{"formula": "CSe2", "sg": "Pbcn", "case": "at 2 GPa", "xc": "r2SCAN+rVV10", "remark": "doubtful: it includes the strain energy of another functional's geometry", "H − H(P42/mnm) [meV per atom]": -17.96}